First-principles data

gaseous SiMe2(OH)2, name: dihydroxydimethylsilane by ωB97M-V//ωB97X-D3(BJ) => cation energy change on optimisation from the neutral molecule's geometry -0.91 eV
(La,Y):HfO2, tetragonal P42/nmc, 6.25% La plus 6.25% Y cation-site substitution with compensating vacancies on 3.12% of O sites, 0 GPa, Hf28La2Y2O62 quasirandom supercell, single configuration by r²SCAN (remark: the same calculation in r2SCAN+rVV10 missed its lab check; the tetragonal cell is distorted, and is tetragonal only on average) => energy relative to the polar orthorhombic Pca2_1 phase 2.2 meV per formula unit
oxidation of the Si-Si bond in the silicon cluster model SiH(SiH3)2-SiH3 by H2O2 in aqueous solution, extra explicit H2O: 3, etchant: 1 mol/L, reaction type: multistep oxidation by r2SCAN-D4/SMD//B3LYP-D4 (remark: this method missed its lab check; in ωB97M-V/SMD it lies below a neighboring minimum, so is no barrier from that side) => ΔG_TS1 vs. isolated reactants (Si–O bond making plus 2 H transfers, T = 25 °C) 82.0 kJ mol⁻¹
gaseous chlorodimethylaluminium (AlMe2Cl), Al atom (bonded to 2 C and Cl), isolated molecule by r2SCAN ΔSCF on r2SCAN+rVV10 geometries (remark: its lab check passed, but lacked some of these elements) => XPS chemical shift of Al 2p3/2 vs. Al bonded to 3 Cl in AlCl3(g) -2.18 eV, initial-state contribution to the Al 2p3/2 core-level shift relative to Al bonded to 3 Cl in gas-phase AlCl3 -2.27 eV, screening term in ΔE_B(Al 2p3/2) relative to Al bound to 3 Cl in AlCl3(g) 0.09 eV
Zr:HfO2, tetragonal P42/nmc, 25% cation-site substitution, dopants ordered into adjacent cation planes in turn perpendicular to the polar-phase b axis, unstrained Hf24Zr8O64 supercell by r2SCAN+rVV10 => shortest axis of the pseudocubic unit cell 5.055 Å, b_pc (a_pc ≤ b_pc ≤ c_pc) 5.055 Å, longest pseudocubic axis 5.184 Å
gas-phase reaction Al(iPr-amd)I2 → Al(CH3)I2 + CH3CH(CH3)NCNCH(CH3)CH3, iPr-amd: N,N'-diisopropylacetamidinate by transition-state theory on CCSD(T)//PBE0-D3(BJ) with Lindemann falloff (remark: the same calculation in ωB97M-V missed its lab check on main-group rates; the saddle lies below the separated products; a bond opens before this saddle, over an unknown barrier) => log10 of the upper limit to the rate constant in s⁻¹ at 300 °C in 100 Pa of N2 -10.0
monoclinic Al7BN8 (Cm, No. 8), Be_B defect, alloy with an ordered atomic arrangement by HSE (remark: not checked against measurements) => photoluminescence linewidth at 300 K for recombination of a conduction-band electron with the defect in charge state 0 0.71 eV
the gas-phase reaction CH2CCHC(CH2)OH → CH2CCCCH2 + H2O by transition-state theory on ωB97M(2)//PBE0-D3(BJ) with Lindemann falloff (remark: the same calculation in ωB97M-V missed its lab check on main-group rates) => log10 k (s⁻¹) at 300 °C in 100 Pa N2 -15.9
bare W(110) slab, reaction HfCl4 → HfCl3* + Cl* at a full inhibitor layer of ethanethiol (bound by EtSH → C2H5S* + ½ H2; 6.1 per nm²), less one molecule per cell,, surface cell area 1.48 nm² by rev-vdW-DF2//r2SCAN+rVV10 (remark: not checked against measurements) => energy change of reaction from isolated reactants to adsorbed products -1.20 eV
isolated neutral Fe–Lu atom pair, energies in the center-of-mass system, collision at zero impact parameter, lowest state found by scalar-relativistic ωB97M-V (remark: not checked against measurements) => minimum interatomic separation R_min in a collision at 1 eV 1.844 Å, minimum interatomic separation R_min in a collision at 3 eV 1.680 Å, minimum interatomic separation R_min in a collision at 10 eV 1.463 Å, minimum interatomic separation R_min in a collision at 30 eV 1.260 Å, minimum interatomic separation R_min in a collision at 100 eV 1.032 Å, minimum interatomic separation R_min in a collision at 300 eV 0.832 Å
amorphous In-Ga-O with In:Ga = 3:1, In atom (bonded to 6 O; 3.85 Å from the defect) at an O vacancy (charge +2; the missing O was bonded to 4 In and 1 Ga; nearest metals Ga at 2.2 Å, In at 2.2 Å, In at 2.4 Å, In at 2.5 Å and In at 2.6 Å) by r²SCAN (remark: such values missed their lab check, which had only other elements; a learned potential made the glass; includes a lasting rearrangement of the glass) => QCC C_Q for In-115 -281 MHz, EFG tensor asymmetry 0.08
Ti_Ga defect near the interface between amorphous HfO2 and the amorphous InGa3Zn2O8 beneath it, distance from interface 1 into the amorphous InGa3Zn2O8: 3.0 Å by HSE (remark: one site in one model; shallow levels aren't counted) => stable defect charge from VBM to CBM of amorphous InGa3Zn2O8 1 e
Pd substituting for S in free-standing monolayer 1T-SnS2 by r2SCAN+rVV10 + SOC (remark: the same atoms are lower as another defect; such values missed their lab check) => (2+/+) double donor level above the valence band -0.08 eV, (2+/+) double donor level below the conduction band 2.04 eV, charge-state transition energy E(+2/+1) on the absolute vacuum scale -7.19 eV
sinoite (disilicon dinitride oxide), V_Si–V_N, charge +1, spin 1, about C1 symmetry, nucleus: N with 1 N at 1.40 Å and 2 Si at 1.87 to 1.93 Å, 3.67 Å from the atom with the most spin by r2SCAN on HSE06 geometries (remark: in a test radical the isotropic part was over 25% off the all-electron value) => ¹⁴N Fermi contact hyperfine constant 14.2 MHz, b(¹⁴N) in A∥ = a + 2b 10.8 MHz
alpha-germanium(II) telluride, Ag_Ge defect, Δμ_i = 0 for all elements, relative to the elemental phases by rev-vdW-DF2 with HSE06 band edges (remark: not checked against measurements) => formation energy with the Fermi level at midgap 0.00 eV, lowest-formation-energy charge state at midgap -1 e
short-circuited TiN(111)/Hf0.5Zr0.5O2(001)/TiN(111) capacitor with a polar Pca2_1 film and Ti-terminated electrodes, 8 cation planes thick, ordered alloy, rock-salt TiN strained to fit the film, abrupt single-domain model, polarization counted from cubic fluorite, polarized from bottom to top, with one O vacancy between cation planes 5 and 6 from the bottom, on a site that is fourfold in the bulk, one per 79 Å², neutral cell by PBEsol with a finer k-mesh on r2SCAN+rVV10 geometries (remark: not checked against measurements; the film became distorted at an interface) => formation energy of a vacancy with respect to O2 at 0 K, without correction 6.01 eV